First-principles data

| Formula | Case | Method | Remark | Result |
|---|---|---|---|---|
| Si(100)-(2×1):H with one H bonded to each Si of every dimer | band of the bend of SiH bonded to three Si (4 modes per cell) at the reacting site before the step Si-H* + HfI4 → Si-HfI3* + HI, A_cell = 1.2 nm² | PBEsol | - | intensity-weighted mean harmonic frequency 583 1/cm |
| alpha-quartz SiO₂ | N on the O site (N_O), charge -1, C1 symmetry, local vibrational mode: the only one, an asymmetric Si-N-Si stretch | RPBE at r2SCAN's lattice | its lab check passed, but had no case like this | mode frequency (harmonic) 1277 1/cm |